A freestanding 1.06-nm-thick (110)-oriented thin film of cubic purple plague (No. 225) (number of atomic layers N = 5) was studied in r²SCAN (remark: not checked against measurements), where its excess energy with respect to bulk at 0 K equals 0.285 eV/atom and its effective surface energy γ$_{eff}$ at 0 K (excess energy per nominal area) equals 1.35 J/m².
A freestanding nanowire (growth direction [100], diameter 1.28 nm) of tetragonal titanium aluminide (No. 123) (indices of the four-atom cell, 32 atoms per repeat, Al$_{16}$Ti$_{16}$) was studied in PBEsol on rescaled r2SCAN geometries (remark: not checked against measurements), where its excess energy with respect to bulk at 0 K equals 0.708 eV/atom and its effective surface energy γ$_{eff}$ at 0 K (excess energy per nominal area) equals 2.29 J/m².